formula	symmetry	functional	result
monoclinic BaMgF6	C2/m	r2SCAN	quadrupole coupling size (Mg) 12.2 MHz; highest NQR line (Mg) 3.64 MHz
tetragonal Sr2NiSbN	P4/mmm	r2SCAN	quadrupole coupling size (Ni) 5.29 MHz; highest NQR line (Ni) 2.64 MHz; field gradient Vzz (Sb) 37.0 ×10²¹ V/m²; field gradient's asymmetry (Sb) 0.00; quadrupole coupling size (Sb) 486 MHz; highest NQR line (Sb) 146 MHz
monoclinic CaMgF4	C2/c	r2SCAN	quadrupole coupling size (Mg) 4.68 MHz; highest NQR line (Mg) 1.30 MHz
Ni2CuB2	P4/mbm	r2SCAN	quadrupole coupling size (Cu) 4.68 MHz; highest NQR line (Cu) 2.34 MHz; field gradient Vzz (B) -0.34 ×10²¹ V/m²; field gradient's asymmetry (B) 0.83; quadrupole coupling size (B) 0.331 MHz; highest NQR line (B) 0.184 MHz
orthorhombic TiGeTe4	Cmc2_1	r²SCAN+rVV10	quadrupole coupling size (Ge) 52.0 MHz; highest NQR line (Ge) 8.57 MHz
hexagonal ScTa6Sn6	P6/mmm	r2SCAN	quadrupole coupling size (Ta) 2583 MHz; highest NQR line (Ta) 510 MHz
tetragonal Ca2NiZn3Ge4	P-4m2	r2SCAN	quadrupole coupling size (Ni) 3.36 MHz; highest NQR line (Ni) 1.68 MHz
tetragonal Sr2ScPt4Sn3	P-4m2	r2SCAN	quadrupole coupling size (Sc) 15.7 MHz; highest NQR line (Sc) 3.36 MHz
tetragonal YNiZnGa2	I-4m2	r2SCAN	quadrupole coupling size (Ga) 12.8 MHz; highest NQR line (Ga) 7.30 MHz
tetragonal CaPdAlSi2	I-4m2	r2SCAN	quadrupole coupling size (Pd) 56.3 MHz; highest NQR line (Pd) 16.9 MHz; field gradient Vzz (Al) -1.15 ×10²¹ V/m²; field gradient's asymmetry (Al) 0.00; quadrupole coupling size (Al) 4.08 MHz; highest NQR line (Al) 1.23 MHz
orthorhombic YCuOS	Pmmn	r2SCAN	quadrupole coupling size (S) 1.93 MHz; highest NQR line (S) 0.991 MHz
Na6OBr4	R-3c	r2SCAN	quadrupole coupling size (O) 0.907 MHz; highest NQR line (O) 0.272 MHz
orthorhombic LaNi2Al3	Cmcm	r2SCAN	quadrupole coupling size (Ni) 9.46 MHz; highest NQR line (Ni) 4.81 MHz
rhombohedral Ba3Pd2	R-3c	r2SCAN	quadrupole coupling size (Pd) 32.0 MHz; highest NQR line (Pd) 9.59 MHz
KSr2NbO5	Immm	r2SCAN	quadrupole coupling size (Sr) 44.9 MHz; highest NQR line (Sr) 7.25 MHz; field gradient Vzz (Nb) -7.38 ×10²¹ V/m²; field gradient's asymmetry (Nb) 0.57; quadrupole coupling size (Nb) 57.1 MHz; highest NQR line (Nb) 9.26 MHz
tetragonal TaPdAl2	P4/mmm	r2SCAN	quadrupole coupling size (Pd) 100 MHz; highest NQR line (Pd) 30.0 MHz; field gradient Vzz (Al) -1.03 ×10²¹ V/m²; field gradient's asymmetry (Al) 0.00; quadrupole coupling size (Al) 3.66 MHz; highest NQR line (Al) 1.10 MHz